DFT results

La3SeS3 (R-3) / r2SCAN+rVV10 / L*: 50 / CIELAB a* (+ red, − green): -1 / CIELAB b* (+ yellow, − blue): -6 / chroma C*: 6
rhombohedral OPPrZn / r2SCAN / splitting of the top two valence bands: 0.00 eV
NaBiSe2 (R-3m) / r2SCAN shifted to the HSE06 gap+SOC / computed E_onset − Eg: 0.18 eV / direct absorption edge (α = 10 μm⁻¹): 1.76 eV / direct-transition absorption coefficient α(589 nm): 19 per μm / ideal solar cell efficiency η (thickness L = 0.5 μm, direct absorption): 27.4 %
At4CuLi3 (I-42m) / r2SCAN shifted to the HSE06 gap+SOC / computed E_onset − Eg: 0.02 eV / direct absorption edge (α = 10 μm⁻¹): 3.97 eV / direct-transition absorption coefficient α(589 nm): 0.00 per μm / ideal solar cell efficiency η (thickness L = 0.5 μm, direct absorption): 8.1 %
NaCuTiS3 (Pnma) / HSE06 / computed minimum direct band gap: 0.96 eV / computed band gap in the presence of spin-orbit coupling: 0.95 eV / computed minimum direct band gap with spin-orbit coupling: 0.95 eV
FeIrRh6 (P4/mmm) / r2SCAN / average partial charge on iron by Bader partitioning: 0.76 e / average partial charge on rhodium by Bader partitioning: -0.10 e / average partial charge on iridium by Bader partitioning: -0.14 e
Cu3Ni4 (I4/mmm) / r2SCAN / total magnetic moment per atom: 0.00 μ_B/atom
AgCu3O4 (P4_2/m) / r2SCAN / heat of formation: -0.60 eV per atom